Within r²SCAN, the (100) surface plane of perovskite-type LuRh3B (Rh2B termination above LuRh and, on the other side, LuRh termination above Rh2B) is found to have a surface energy γ̄ (mean of top and bottom surfaces) of 2.25 J m-2 and an average tensile surface stress (τ_11 + τ_22)/2 of 1.6 N/m.
A Nb substitutional on Mo in Cu2MoO4 [Fddd] was studied in HSE (remark: further charges may be stable), where its transition level ε(0/1−) measured from the VBM equals 0.51 eV and its transition level ε(0/1−) measured down from the CBM equals 2.02 eV.